First-principles data

amorphous Al2O3 with 7.2 OH per nm², C atom (bonded to 3 C and Hf; one of 2 alike) of intact adsorbed Hf(MeCp)2Me(OMe), coverage 0.45 per nm²
functional: PBEsol ΔSCF on r2SCAN+rVV10 geometries
remark: not checked against measurements; one small patch, and a learned potential made the glass; the surface is metastable, as it has a lower form; a bond of the surface opens
core-level C 1s binding-energy shift (relative to C bonded to 3 C and Hf in gaseous Hf(MeCp)2Me(OMe)): -0.46 eV

SiO₂(101) (α-cristobalite, single SiOH: 4.9 nm⁻²), C atom (in C7H12HfNO2; bonded to H, 2 C and Hf; one of 5 alike) of the adsorbed product of the step O-Hf(C5H5)(NMe2)2* + H2O2 → O-Hf(C5H5)(NMe2)(OOH)* + HNMe2 (earlier: HfCp(NMe2)3 binds at O-H and loses NMe2 as HNMe2), adsorption density 0.61 nm⁻²
functional: PBEsol ΔSCF on r2SCAN+rVV10 geometries
remark: not checked against measurements; the product may have lower forms
C 1s CLS (zero at C attached to H, 2 C and Hf in gas-phase Hf(C5H5)(NMe2)3): 0.03 eV

bare, unpassivated (100) TiN, C atom (in C6H5CoO; bonded to H, 2 C and Co; one of 5 alike) of the adsorbed product of the step CoCp(CO)2 → Co(C5H5)(CO)* + CO*, adsorption density 0.86 nm⁻²
functional: RPBE ΔSCF on r2SCAN+rVV10 geometries
remark: not checked against measurements; the product may have lower forms
core-level C 1s binding-energy shift (relative to C bonded to H, 2 C and Co in gaseous CoCp(CO)2, after adding the adsorbate-free surface's work function): -3.57 eV

bare m-HfO₂(1̄11) surface, C atom (in C9H21O3Ti; bonded to 3 H and C; one of 6 alike) of the adsorbed product of the step Ti(OiPr)4 → Ti(OiPr)3* + OiPr*, adsorption density 0.76 nm⁻²
functional: r2SCAN ΔSCF on r2SCAN+rVV10 geometries
remark: not checked against measurements; the product may have lower forms
core-level C 1s binding-energy shift (relative to C bonded to 3 H and C in gaseous Ti(OiPr)4): 0.01 eV
initial-state part of the C 1s shift (relative to C bonded to 3 H and C in gaseous Ti(OiPr)4): 0.97 eV
final-state (screening) part of the C 1s shift (relative to C bonded to 3 H and C in gaseous Ti(OiPr)4): -0.96 eV

Si₃N₄ (amorphous, 4.3 NH₂ + 4.3 NH per nm²), C atom (in a molecule with no bond to the surface; bonded to H and 2 C; one of 5 alike) of intact adsorbed aniline, adsorption density 0.86 nm⁻²
functional: HSE06 ΔSCF on r2SCAN+rVV10 geometries
remark: not checked against measurements; one small patch, and a learned potential made the glass; the surface is metastable, as it has a lower form
C 1s binding energy shift referenced to the C bonded to H and 2 C in gas-phase C6H5NH2, average of 5 such atoms: -1.32 eV

adsorbate-free Cu (111) facet, C atom (in C4H12N2Ti; bonded to 3 H and N; C-N 1.44 Å; one of 3 alike) of the adsorbed product of the step Ti(NMe2)3* → Ti(NMe2)2* + NMe2* (earlier: Ti(NMe2)4 dissociates at its bond to NMe2), adsorption density 1.14 nm⁻²
functional: PBEsol ΔSCF on r2SCAN+rVV10 geometries
remark: not checked against measurements; the product may have lower forms
core-level C 1s binding-energy shift (relative to C bonded to 3 H and N in gaseous Ti(NMe2)4, a mean over 8 such atoms, after adding the adsorbate-free surface's work function): -0.18 eV

clean Ge(100)-p(2×2) with buckled dimers, C atom (bonded to 3 H and C; one of 2 alike) of intact adsorbed Ru(EtCp)2, adsorption density 0.78 nm⁻²
functional: HSE06 ΔSCF on r2SCAN+rVV10 geometries
remark: not checked against measurements; partly dissociated, with a bond stretched by over 18%
core-level C 1s binding-energy shift (relative to C bonded to 3 H and C in gaseous Ru(EtCp)2): -0.34 eV

SiO₂/4H-SiC(112̄0) system with nitrogen incorporation, added C atom (bonded to 1 O at 1.41 Å, 2 N at 1.53 to 1.55 Å and 1 C at 1.58 Å; 0.9 Å into the 4H-SiC from the interface) at C on Si's site (charge 0; 0.9 Å into the 4H-SiC from the interface) in a stack
functional: HSE06 ΔSCF
remark: atoms' shifts narrowly missed their lab check; one small model of the interface
C 1s CLS vs. the mean BE inside defect-free 4H-SiC: 6.10 eV

4H-carborundum, P-S pair (P_Si–S_C), 4H polytype, charge +1, on the Si site with 4 C at 1.88 to 1.89 Å and the C site with 4 Si at 1.88 to 1.90 Å, atom: C with 1 P at 1.81 Å and 3 Si at 1.89 to 1.91 Å, 1.8 Å from the defect
functional: HSE06 ΔSCF on r2SCAN geometries
remark: such values missed their lab check
C 1s core-level shift relative to the same site in the perfect crystal: 0.83 eV
C 1s binding energy minus its site-averaged value in the defect-free lattice: 0.80 eV

(2×1)-reconstructed Si(100) surface with each dimer atom capped by one F, C atom (in C5H2F6O2; bonded to 3 F and C; C-F 1.34 Å, C-C 1.52 Å) of reacted hexafluoroacetylacetone (enol) (inserted into a surface Si-Si bond), adsorption density 0.85 nm⁻²
functional: HSE06 ΔSCF on r2SCAN+rVV10 geometries
remark: not checked against measurements; other products may be lower
C 1s core-level shift with respect to the C atom of gaseous hexafluoroacetylacetone that is bonded to 3 F and C and lies 1.32, 1.34, 1.35 and 1.54 Å from its heavy neighbours: -1.03 eV

hydroxylated monoclinic ZrO₂ (1̄11) facet with 4.5 μ-OH groups per nm², C atom (bonded to 3 H and C) of intact adsorbed EtCOOH, adsorption density 0.75 nm⁻²
functional: r2SCAN ΔSCF on r2SCAN+rVV10 geometries
remark: not checked against measurements; at best metastable, as a reacted form is lower; a bond of the surface opens
C 1s chemical shift relative to C bonded to 3 H and C in gas-phase EtCOOH: -1.03 eV
initial-state part of the C 1s shift (relative to C bonded to 3 H and C in gaseous EtCOOH): 0.04 eV
final-state (screening) part of the C 1s shift (relative to C bonded to 3 H and C in gaseous EtCOOH): -1.07 eV

adsorbate-free Ir (111) facet, C atom (bonded to 2 C and Co, and to Ir of the surface) of intact adsorbed dicobalt hexacarbonyl tert-butylacetylene, adsorption density 0.63 nm⁻²
functional: PBEsol ΔSCF on r2SCAN+rVV10 geometries
remark: not checked against measurements; partly dissociated, with a bond stretched by over 18%; at best metastable, as a reacted form is lower
core-level C 1s binding-energy shift (relative to C bonded to 2 C and 2 Co in gaseous CCTBA, after adding the adsorbate-free surface's work function): -1.01 eV